| crystal | space group | system | functional | result |
|---|---|---|---|---|
| Hf3Ta4C7 | R-3m | B substituting for C (site 4 of 4), 4.76% B | PBEsol | density of states within about 0.4 eV of the Fermi level 0.247 states/eV per atom |
| tetragonal Mg$_2$LaSnGe (magnesium lanthanum tin germanide) | I4mm, No. 107 | (100)-oriented surface, film 6.6 angstroms in thickness | PBEsol | work function 3.8 eV |
| Mn2IrCo2PtAl2 | P-4m2 | - | r2SCAN | density of states within about 0.4 eV of the Fermi level 0.379 states/eV per atom; spin polarisation near the Fermi level 46.34 %; largest spin moment on one atom 3.419 μB |
| TiWCo2Si4 | P2/m | - | PBEsol | density of states within about 0.4 eV of the Fermi level 0.596 states/eV per atom; largest spin moment on one atom 0.139 μB |